Computed values

1. tantalum nitride (space group P-6m2), WC-type crystal, 1D strain normal to (10-10), transverse cell dimensions held constant: r²SCAN lowest phonon frequency (over a small supercell's wavevectors without the translations, negative if imaginary, at 18% tensile strain) 1.21 THz